amorphous SiO2 of low density, one Kr atom | transition-state theory on rev-vdW-DF2 on r2SCAN+rVV10 geometries (remark: not checked against measurements; the glass is a bond-switching model; uncertain by an order of magnitude or more; a real film may be far more permeable) | lg P at 200 °C (permeability P in mol/(m·s·Pa), dilute permeant, median over 5 cells): -16.7 | lg P at 400 °C (permeability P in mol/(m·s·Pa), dilute permeant, median over 5 cells): -15.8 | lg P at 900 °C (permeability P in mol/(m·s·Pa), dilute permeant, median over 5 cells): -14.9